amorphous In-Ga-Zn-O (In:Ga:Zn = 1:3:6), H atom (neighbours Ga at 1.59 Å (which has 3 O); nearest O at 2.54 and 2.71 Å) at interstitial H (charge -1; as H on metal; nearest metals Ga at 1.6 Å, Ga at 2.3 Å, Zn at 2.6 Å, Zn at 3.1 Å and Zn at 3.3 Å)
functional: DFT (r2SCAN)
remark: such values missed their lab check, which had only other elements; a learned potential made the glass; usually not the lowest form at this charge
electric quadrupole coupling constant C_Q of the ²H nucleus: 0.075 MHz
quadrupole asymmetry parameter η: 0.07

amorphous In-Ga-Zn oxide (In:Ga:Zn = 1:4:1), H atom (of a hydroxyl; nearest O at 0.991 and 1.68 Å; its O has Ga at 1.92 Å (which has 5 O), Ga at 2.04 Å (5 O), In at 2.55 Å (6 O)) at interstitial H (charge -1; as a hydroxyl; nearest metals Ga at 2.4 Å, Ga at 2.5 Å, In at 2.6 Å, Ga at 2.7 Å and In at 2.9 Å)
functional: LAK on r2SCAN geometries
remark: such values missed their lab check, which had only other elements; a learned potential made the glass; metals trap two of the electrons, and in HSE06 such forms are almost never as stable as charge +1; includes a lasting rearrangement of the glass
electric quadrupole coupling constant C_Q of the ²H nucleus: 0.204 MHz
quadrupole asymmetry parameter η: 0.06

amorphous In-Ga-Zn-O (In:Ga:Zn = 1:2:1), H atom (neighbours Zn at 1.59 Å (which has 3 O), Ga at 1.79 Å (4 O); nearest O at 2.53 and 2.55 Å) at interstitial H (charge -1; as H on metal; nearest metals Zn at 1.6 Å, Ga at 1.8 Å, In at 3.1 Å, Ga at 3.2 Å and Ga at 3.2 Å)
functional: LAK on r2SCAN geometries
remark: such values missed their lab check, which had only other elements; a learned potential made the glass; usually not the lowest form at this charge
electric quadrupole coupling constant C_Q of the ²H nucleus: 0.072 MHz
quadrupole asymmetry parameter η: 0.39

amorphous In-Ga-Zn-O (In:Ga:Zn = 1:3:2), H atom (neighbours Zn at 1.58 Å (which has 3 O), Ga at 1.98 Å (4 O); nearest O at 2.44 and 2.53 Å) at an O vacancy holding one H (charge -1; as H on metal; the missing O was bonded to 2 Ga and 1 Zn; nearest metals Zn at 1.9 Å, Ga at 2.0 Å, Ga at 2.7 Å, Ga at 3.2 Å and In at 3.4 Å)
functional: LAK on r2SCAN geometries
remark: such values missed their lab check, which had only other elements; a learned potential made the glass; metals trap two of the electrons, and in HSE06 such forms are almost never as stable as charge +1
electric quadrupole coupling constant C_Q of the ²H nucleus: 0.065 MHz
quadrupole asymmetry parameter η: 0.29

low-density a-InGaZnO4 model with ρ = 5.24 g·cm⁻³, H atom (neighbours Ga at 1.62 Å (which has 3 O), In at 2.31 Å (5 O); nearest O at 2.78 and 2.79 Å) at an O vacancy holding one H (charge -1; as H on metal; the missing O was bonded to 2 In and 1 Ga; nearest metals Ga at 1.8 Å, In at 2.2 Å, In at 2.5 Å, Ga at 3.2 Å and In at 3.5 Å)
functional: LAK on r2SCAN geometries
remark: such values missed their lab check, which had only other elements; a learned potential made the glass; metals trap two of the electrons, and in HSE06 such forms are almost never as stable as charge +1; includes a lasting rearrangement of the glass
electric quadrupole coupling constant C_Q of the ²H nucleus: 0.068 MHz
quadrupole asymmetry parameter η: 0.05

amorphous In-Ga-Zn-O (In:Ga:Zn = 4:2:3), H atom (neighbours Ga at 1.81 Å (which has 4 O), In at 1.84 Å (4 O); nearest O at 2.31 and 2.39 Å) at interstitial H (charge -1; as H on metal; nearest metals Ga at 1.8 Å, In at 1.8 Å, Zn at 2.5 Å, In at 2.8 Å and Ga at 2.8 Å)
functional: LAK on r2SCAN geometries
remark: such values missed their lab check, which had only other elements; a learned potential made the glass; usually not the lowest form at this charge
electric quadrupole coupling constant C_Q of the ²H nucleus: 0.066 MHz
quadrupole asymmetry parameter η: 0.13

amorphous In-Ga-Zn-O (In:Ga:Zn = 5:1:3), H atom (neighbours In at 1.83 Å (which has 5 O), Zn at 1.87 Å (4 O), In at 2.27 Å (5 O); nearest O at 2.34 and 2.41 Å) at interstitial H (charge -1; as H on metal; nearest metals In at 1.8 Å, Zn at 1.9 Å, In at 2.3 Å, Ga at 2.5 Å and Zn at 3.4 Å)
functional: DFT (r2SCAN)
remark: such values missed their lab check, which had only other elements; a learned potential made the glass; usually not the lowest form at this charge
electric quadrupole coupling constant C_Q of the ²H nucleus: 0.032 MHz
quadrupole asymmetry parameter η: 0.57

amorphous In-Ga oxide (In:Ga = 3:1), H atom (of a hydroxyl; nearest O at 0.987 and 1.84 Å; its O has In at 2.12 Å (which has 5 O), In at 2.28 Å (6 O), In at 2.30 Å (6 O)) at interstitial H (charge +1; as a hydroxyl; nearest metals In at 2.4 Å, Ga at 2.7 Å, In at 2.7 Å, In at 2.8 Å and In at 2.9 Å)
functional: HSE06 on r2SCAN geometries
remark: such values missed their lab check, which had only other elements; a learned potential made the glass
electric quadrupole coupling constant C_Q of the ²H nucleus: 0.232 MHz
quadrupole asymmetry parameter η: 0.04

amorphous In-Ga-Zn oxide (In:Ga:Zn = 3:2:1), H atom (neighbours In at 1.73 Å (which has 4 O); nearest O at 2.56 and 2.73 Å) at interstitial H (charge -1; as H on metal; nearest metals In at 1.7 Å, Zn at 2.8 Å, In at 3.1 Å, Ga at 3.2 Å and Ga at 3.2 Å)
functional: DFT (r2SCAN)
remark: such values missed their lab check, which had only other elements; a learned potential made the glass; usually not the lowest form at this charge
electric quadrupole coupling constant C_Q of the ²H nucleus: 0.060 MHz
quadrupole asymmetry parameter η: 0.03

In2O3 in the amorphous state, H atom (of a hydroxyl; nearest O at 0.978 and 2.04 Å; its O has In at 2.19 Å (which has 5 O), In at 2.25 Å (5 O), In at 2.54 Å (6 O)) at interstitial H (charge +1; as a hydroxyl; nearest metals In at 2.6 Å, In at 2.6 Å, In at 2.6 Å, In at 3.1 Å and In at 3.5 Å)
functional: HSE06 on r2SCAN geometries
remark: such values missed their lab check, which had only other elements; a learned potential made the glass
electric quadrupole coupling constant C_Q of the ²H nucleus: 0.262 MHz
quadrupole asymmetry parameter η: 0.07

a-GaZnO (Ga:Zn = 1:1), H atom (of a hydroxyl; nearest O at 0.979 and 1.93 Å; its O has Ga at 1.86 Å (which has 4 O), Zn at 2.14 Å (5 O)) at interstitial H (charge -1; as a hydroxyl; nearest metals Ga at 2.3 Å, Zn at 2.5 Å, Zn at 2.8 Å, Zn at 2.9 Å and Zn at 3.0 Å)
functional: HSE06 on r2SCAN geometries
remark: such values missed their lab check, which had only other elements; a learned potential made the glass; metals trap two of the electrons, and in HSE06 such forms are almost never as stable as charge +1; includes a lasting rearrangement of the glass
electric quadrupole coupling constant C_Q of the ²H nucleus: 0.254 MHz
quadrupole asymmetry parameter η: 0.12

a-InZnO (In:Zn = 1:2), H atom (neighbours Zn at 1.72 Å (which has 3 O), Zn at 1.98 Å (4 O), In at 2.06 Å (4 O); nearest O at 2.67 and 2.74 Å) at an O vacancy holding one H (charge -1; as H on metal; the missing O was bonded to 1 In and 2 Zn; nearest metals Zn at 1.8 Å, Zn at 2.0 Å, In at 2.2 Å, In at 3.2 Å and Zn at 3.3 Å)
functional: LAK on r2SCAN geometries
remark: such values missed their lab check, which had only other elements; a learned potential made the glass; it may ionize in a larger cell; metals trap two of the electrons, and in HSE06 such forms are almost never as stable as charge +1; the sign means little, as η is near 1
electric quadrupole coupling constant C_Q of the ²H nucleus: -0.038 MHz
quadrupole asymmetry parameter η: 1

amorphous In-Ga-Zn-O (In:Ga:Zn = 1:1:4), H atom (neighbours Ga at 1.74 Å (which has 4 O), Zn at 1.77 Å (3 O); nearest O at 2.52 and 2.77 Å) at an O vacancy holding one H (charge +1; as H on metal; the missing O was bonded to 1 In, 1 Ga and 2 Zn; nearest metals Ga at 1.9 Å, Zn at 2.0 Å, In at 2.5 Å, Zn at 2.6 Å and Zn at 3.3 Å)
functional: DFT (r2SCAN)
remark: such values missed their lab check, which had only other elements; a learned potential made the glass
electric quadrupole coupling constant C_Q of the ²H nucleus: 0.045 MHz
quadrupole asymmetry parameter η: 0.67

amorphous In-Ga-Zn oxide (In:Ga:Zn = 2:1:2), H atom (of a hydroxyl; nearest O at 1.017 and 1.58 Å; its O has Ga at 1.93 Å (which has 5 O), Zn at 2.12 Å (5 O), In at 2.27 Å (5 O)) at an O vacancy holding two H (charge +2; as one H on metal and a hydroxyl; the missing O was bonded to 2 In, 1 Ga and 1 Zn; nearest metals Zn at 1.9 Å, In at 2.2 Å, Ga at 2.4 Å, In at 2.6 Å and Zn at 3.2 Å)
functional: DFT (r2SCAN)
remark: such values missed their lab check, which had only other elements; a learned potential made the glass
electric quadrupole coupling constant C_Q of the ²H nucleus: 0.153 MHz
quadrupole asymmetry parameter η: 0.02

a-InGaO (In:Ga = 1:2), H atom (neighbours In at 1.75 Å (which has 5 O), In at 1.98 Å (4 O); nearest O at 2.38 and 2.54 Å) at interstitial H (charge -1; as H on metal; nearest metals In at 1.8 Å, In at 2.0 Å, Ga at 2.8 Å, In at 3.0 Å and In at 3.6 Å)
functional: DFT (r2SCAN)
remark: such values missed their lab check, which had only other elements; a learned potential made the glass; usually not the lowest form at this charge; includes a lasting rearrangement of the glass
electric quadrupole coupling constant C_Q of the ²H nucleus: 0.080 MHz
quadrupole asymmetry parameter η: 0.11

amorphous In-Ga-Zn-O (In:Ga:Zn = 1:1:2), H atom (neighbours Zn at 1.67 Å (which has 3 O), Zn at 1.86 Å (5 O), In at 2.15 Å (4 O); nearest O at 2.46 and 2.50 Å) at interstitial H (charge -1; as H on metal; nearest metals Zn at 1.7 Å, Zn at 1.9 Å, In at 2.2 Å, Zn at 2.7 Å and Ga at 3.5 Å)
functional: HSE06 on r2SCAN geometries
remark: such values missed their lab check, which had only other elements; a learned potential made the glass; usually not the lowest form at this charge
electric quadrupole coupling constant C_Q of the ²H nucleus: 0.045 MHz
quadrupole asymmetry parameter η: 0.40

amorphous In-Ga-Zn-O (In:Ga:Zn = 3:1:1), H atom (neighbours Ga at 1.67 Å (which has 4 O), In at 1.79 Å (5 O); nearest O at 2.35 and 2.44 Å) at interstitial H (charge -1; as H on metal; nearest metals Ga at 1.7 Å, In at 1.8 Å, Zn at 2.7 Å, In at 3.2 Å and In at 3.3 Å)
functional: HSE06 on r2SCAN geometries
remark: such values missed their lab check, which had only other elements; a learned potential made the glass; usually not the lowest form at this charge
electric quadrupole coupling constant C_Q of the ²H nucleus: 0.106 MHz
quadrupole asymmetry parameter η: 0.04

a-InGaO (In:Ga = 1:1), H atom (neighbours In at 1.90 Å (which has 4 O), In at 2.05 Å (5 O); nearest O at 2.66 and 2.71 Å) at an O vacancy holding one H (charge -1; as H on metal; the missing O was bonded to 4 In; nearest metals In at 2.1 Å, In at 2.3 Å, In at 2.3 Å, In at 2.6 Å and Ga at 3.1 Å)
functional: LAK on r2SCAN geometries
remark: such values missed their lab check, which had only other elements; a learned potential made the glass; it may ionize in a larger cell; metals trap two of the electrons, and in HSE06 such forms are almost never as stable as charge +1
electric quadrupole coupling constant C_Q of the ²H nucleus: 0.051 MHz
quadrupole asymmetry parameter η: 0.33

amorphous In-Zn oxide (In:Zn = 1:1), H atom (neighbours Zn at 1.69 Å (which has 3 O), In at 1.84 Å (5 O); nearest O at 2.45 and 2.54 Å) at interstitial H (charge -1; as H on metal; nearest metals Zn at 1.7 Å, In at 1.8 Å, Zn at 2.5 Å, In at 2.8 Å and Zn at 3.3 Å)
functional: HSE06 on r2SCAN geometries
remark: such values missed their lab check, which had only other elements; a learned potential made the glass; usually not the lowest form at this charge
electric quadrupole coupling constant C_Q of the ²H nucleus: 0.083 MHz
quadrupole asymmetry parameter η: 0.05

a-GaZnO (Ga:Zn = 1:2), H atom (of a hydroxyl; nearest O at 0.980 and 1.97 Å; its O has Zn at 1.97 Å (which has 4 O), Zn at 2.01 Å (5 O), Zn at 2.05 Å (4 O)) at interstitial H (charge +1; as a hydroxyl; nearest metals Zn at 2.3 Å, Zn at 2.4 Å, Ga at 2.5 Å, Zn at 2.5 Å and Zn at 2.6 Å)
functional: DFT (r2SCAN)
remark: such values missed their lab check, which had only other elements; a learned potential made the glass
electric quadrupole coupling constant C_Q of the ²H nucleus: 0.248 MHz
quadrupole asymmetry parameter η: 0.05

amorphous In-Ga-Zn-O (In:Ga:Zn = 10:1:1), H atom (neighbours Ga at 1.59 Å (which has 3 O); nearest O at 2.79 and 2.79 Å) at an O vacancy holding one H (charge -1; as H on metal; the missing O was bonded to 2 In and 1 Ga; nearest metals Ga at 2.0 Å, In at 2.7 Å, In at 3.0 Å, In at 3.1 Å and In at 3.4 Å)
functional: LAK on r2SCAN geometries
remark: such values missed their lab check, which had only other elements; a learned potential made the glass; it may ionize in a larger cell; metals trap two of the electrons, and in HSE06 such forms are almost never as stable as charge +1; includes a lasting rearrangement of the glass
electric quadrupole coupling constant C_Q of the ²H nucleus: 0.071 MHz
quadrupole asymmetry parameter η: 0.01

a-GaZnO (Ga:Zn = 5:1), H atom (neighbours Ga at 1.61 Å (which has 3 O), Ga at 1.76 Å (3 O); nearest O at 2.40 and 2.65 Å) at an O vacancy holding two H (charge 0; as two H on metals; the missing O was bonded to 3 Ga; nearest metals Ga at 1.6 Å, Ga at 2.0 Å, Ga at 2.1 Å, Ga at 3.5 Å and Ga at 3.5 Å)
functional: HSE06 on r2SCAN geometries
remark: such values missed their lab check, which had only other elements; a learned potential made the glass
electric quadrupole coupling constant C_Q of the ²H nucleus: 0.093 MHz
quadrupole asymmetry parameter η: 0.17

amorphous In-Ga-Zn-O (In:Ga:Zn = 2:1:1), H atom (neighbours Ga at 1.69 Å (which has 3 O), In at 2.03 Å (5 O); nearest O at 2.53 and 2.61 Å) at an O vacancy holding one H (charge -1; as H on metal; the missing O was bonded to 1 In and 2 Ga; nearest metals Ga at 1.8 Å, In at 2.1 Å, Ga at 2.7 Å, In at 3.2 Å and Zn at 3.3 Å)
functional: DFT (r2SCAN)
remark: such values missed their lab check, which had only other elements; a learned potential made the glass; it may ionize in a larger cell; metals trap two of the electrons, and in HSE06 such forms are almost never as stable as charge +1; includes a lasting rearrangement of the glass
electric quadrupole coupling constant C_Q of the ²H nucleus: 0.044 MHz
quadrupole asymmetry parameter η: 0.56

Ga2O3 in the amorphous state, H atom (neighbours Ga at 1.57 Å (which has 3 O); nearest O at 2.44 and 2.56 Å) at an O vacancy holding one H (charge +1; as H on metal; the missing O was bonded to 4 Ga; nearest metals Ga at 1.8 Å, Ga at 2.1 Å, Ga at 2.2 Å, Ga at 2.3 Å and Ga at 3.4 Å)
functional: LAK on r2SCAN geometries
remark: such values missed their lab check, which had only other elements; a learned potential made the glass
electric quadrupole coupling constant C_Q of the ²H nucleus: 0.082 MHz
quadrupole asymmetry parameter η: 0.08